First-principles data

| Formula | Space group | Case | Theory | Remark | Result |
|---|---|---|---|---|---|
| B7P4AsSb2 | Cm | neutral phosphorus vacancy (site 2 of 4), 28-atom simulation cell | MVS | - | calculated energy gap between occupied and unoccupied states 0.000 eV |
| Mg2Zn3S5(100) | Imm2 | thickness t = 5.8 Å | LDA+U | doubtful: it includes the strain energy of another functional's geometry | γ_surf 0.70 J/m² |